DFT results

Q: What does HSE06 give for a pair made of the fluorine interstitial and vanadium replacing silicon in 4H-SiC (space group P6$_{3}$mc, #186) (4H polytype, charge -1, spin 1/2, on the hexagonal site of Si, about Cs symmetry, nucleus: Si with 4 C at 1.89 to 1.91 Å, 3.11 Å from the atom with the most spin, mean of 2 alike) (remark: a mean over unlike nuclei or directions; the isotropic part lacks core polarization)?
A: The ²⁹Si principal hyperfine coupling constant (smallest in magnitude) is -6.06 MHz, the middle principal silicon-29 HFC value by magnitude is -6.71 MHz and the largest-magnitude principal value of the ²⁹Si hyperfine tensor is -8.81 MHz.

Q: What does HSE06 give for Pt on Si's site next to Se on Si's site in diamond cubic Si (space group Fd-3m) (charge +1, spin 1/2, about C1 symmetry, nucleus: Si with 4 Si at 2.35 to 2.36 Å, 5.93 Å from the atom with the most spin) (remark: sensitive to the k-mesh; the isotropic part lacks core polarization)?
A: The ²⁹Si principal hyperfine coupling constant (smallest in magnitude) is -23.1 MHz, the middle principal silicon-29 HFC value by magnitude is -23.7 MHz and the largest-magnitude principal value of the ²⁹Si hyperfine tensor is -37.2 MHz.

Q: What does HSE06 give for the sodium-nitrogen pair ($\mathrm{Na_{i}}$–$\mathrm{N_{O}}$) in alpha-quartz SiO$_{2}$ (space group P3$_{2}$21, #154) (charge -1, spin 1/2, about C1 symmetry, nucleus: Si with 4 O at 1.66 to 1.76 Å, with the most spin) (remark: this charge is never the stable one; the isotropic part lacks core polarization)?
A: The ²⁹Si principal hyperfine coupling constant (smallest in magnitude) is -782 MHz, the middle principal silicon-29 HFC value by magnitude is -790 MHz and the largest-magnitude principal value of the ²⁹Si hyperfine tensor is -899 MHz.